Ni3AlGe (P-1) by r2SCAN → reflectivity for light of wavelength 450 nm 43 %, reflectivity for light of wavelength 550 nm 49 %, reflectivity for light of wavelength 633 nm 54 %, reflectivity for light of wavelength 650 nm 55 %
CaTiS3 (Pnma) by r²SCAN shifted to the HSE06 gap → refractive index along the a axis at 589 nm 4.37, nb(589 nm) 4.15, refractive index along the c axis at 589 nm 4.03
V5RhGe2 (P-4m2) by r2SCAN → rhodium electric field gradient (Vzz) 6.07 ×10²¹ V/m², EFG asymmetry parameter η at the Rh site 0.00, germanium electric field gradient (Vzz) -4.03 ×10²¹ V/m², EFG asymmetry parameter η at the Ge site 0.66, absolute value of eQV_zz/h at the germanium nucleus 19.1 MHz, highest-frequency Ge NQR line 3.06 MHz
CuCrZrSe4 (Imma) by r2SCAN → Cu–Se nearest-neighbor distance 2.40 Å, Cr–Se nearest-neighbor distance 2.58 Å, Zr–Se nearest-neighbor distance 2.68 Å
Ca2CuGa3Ge4 (P-4m2) by r2SCAN → imaginary part of the dielectric constant due to interband transitions at 0.5 eV 41, imaginary part of the dielectric constant due to interband transitions at 0.75 eV 22, imaginary part of the dielectric constant due to interband transitions at 1 eV 22, imaginary part of the dielectric constant due to interband transitions at 1.25 eV 15, imaginary part of the dielectric constant due to interband transitions at 1.5 eV 12, imaginary part of the dielectric constant due to interband transitions at 2 eV 23
CaIrInSn (Cmc21) by r2SCAN → average net Bader charge per Ca atom 1.39 e, average net Bader charge per Ir atom -1.61 e, average net Bader charge per In atom 0.16 e, average net Bader charge per Sn atom 0.05 e
SrCa4Zn (P4/mmm) by r2SCAN → average net Bader charge per Sr atom 0.78 e, average net Bader charge per Ca atom 0.31 e, average net Bader charge per Zn atom -2.01 e
Ca3OsN3 (P6_3/m) by r2SCAN → V/N 16.7 Å3/atom
Sr4Mn3O10 (Cmce) by HSE06 → calculated Eg 3.79 eV
TiRh3Ga2 (P4/mmm) by r2SCAN → unscreened plasma energy of the conduction electrons 4.58 eV, smallest eigenvalue of the unscreened plasma frequency tensor 4.14 eV, position of the lowest plasmon resonance 13.96 eV, opaque-surface solar absorptance α_sol 44 %, visible light transmission (VLT) through a 10 nm film 23 %, spectral width of the hyperbolic regime 0.00 eV
LiPu2Cl8 (C2/m) by r²SCAN+rVV10 → Li–Cl nearest-neighbor distance 2.55 Å, Pu–Cl nearest-neighbor distance 2.66 Å
NaVCl4 (C2/c) by r²SCAN+U+rVV10 → calculated minimum direct energy gap 1.37 eV
ZnVSiO5 (P-1) by HSE06 → largest magnitude of the magnetisation integrated over one V-centred atomic sphere 0.81 μB
Ga2AmSe4 (Cccm) by r²SCAN+rVV10 → energy separation to the next valence band of the same spin 0.00 eV
TlMnZrTe3 (Cmcm) by r²SCAN+rVV10 → ρλ along the worst axis 104 ×10⁻¹⁶ Ω m², transport spin polarisation -100 %
ZrTiPdCu (P4mm) by r2SCAN → ρλ along the worst axis 13.7 ×10⁻¹⁶ Ω m²